Compound	Space group	Theory	Result	expt.
GaMn6Nb6Si4Zn	P-62m	r²SCAN	minimum optical phonon frequency at q = 0 108 cm⁻¹; highest Γ-point phonon frequency without LO–TO splitting 390 cm⁻¹	-
silicon diselenide (SiSe2)	I-42d	r2SCAN+rVV10	ΔE_f -0.50 eV atom⁻¹	SiSe2 (phase not stated): formation enthalpy -177.6 kJ/mol (single crystal, 298.15 K, fluorine combustion calorimetry)